First-principles data

With r2SCAN+rVV10, we obtain for orthorhombic Cr2RuSb6 in Pnnm a net magnetic moment μ of 0.0 μ_B/atom.

Calculations on trigonal BO5PSr in P31 with HSE06 hybrid DFT yield a net magnetic moment μ of 0.0 μ_B/atom.

Calculations on tetragonal BiIn2Sr in P4/mmm with r2SCAN meta-GGA yield a net magnetic moment μ of 0.0 μ_B/atom.

Calculations on orthorhombic AsFeTe in P21212 with r2SCAN meta-GGA yield a net magnetic moment μ of 0.0 μ_B/atom.

Calculations on rhombohedral AuNbSn2 in R-3m with r2SCAN meta-GGA yield a net magnetic moment μ of 0.0 μ_B/atom.

With r2SCAN meta-GGA, we obtain for monoclinic GaO2Sc in C2/m a net magnetic moment μ of 0.0 μ_B/atom.

With DFT (PBEsol), we obtain for cubic AlMn4Ti3 in Im-3m a net magnetic moment μ of 0.5 μ_B/atom.

With r2SCAN+U, we obtain for Ba2BiCoO5 in P-1 a net magnetic moment μ of 0.0 μ_B/atom.

With r2SCAN meta-GGA, we obtain for tetragonal Ga2PTa5 in I4/mcm a net magnetic moment μ of 0.0 μ_B/atom.

Calculations on hexagonal MgN4Sn5 in P-6m2 with r2SCAN+rVV10 yield a net magnetic moment μ of 0.0 μ_B/atom.

With r2SCAN+rVV10, we obtain for orthorhombic O4Pb2SbTl in Pmn21 a net magnetic moment μ of 0.0 μ_B/atom.

With r2SCAN meta-GGA, we obtain for ZrNb3Fe8 in P3m1 a net magnetic moment μ of 1.4 μ_B/atom.

With r2SCAN meta-GGA, we obtain for monoclinic ErMo3 in P21/m (remark: 4f moments left out) a net magnetic moment μ of 0.0 μ_B/atom.

Calculations on monoclinic CoGa2Te6V in P21/m with r2SCAN+rVV10 yield a net magnetic moment μ of 0.0 μ_B/atom.

With r2SCAN meta-GGA, we obtain for Cu3MoO3 in I4/mmm a net magnetic moment μ of 0.0 μ_B/atom.

With r2SCAN+rVV10, we obtain for trigonal Bi4C3Sc in P3m1 a net magnetic moment μ of 0.0 μ_B/atom.